DFT (r2SCAN) gives Pd3Pb on GaAs(001) an areal energy density of the interface of 0.35 J/m2.
DFT (r2SCAN) predicts that the TaRu–GaSb (110) interface has an areal energy density of the interface of 0.26 J/m2.
DFT (r2SCAN) predicts that the Ti2Cu3–AlAs (110) interface has an areal energy density of the interface of 0.51 J/m2.
DFT (r2SCAN) gives the PdSn3–AlGaN2 (000-1) interface an areal energy density of the interface of 1.77 J/m2.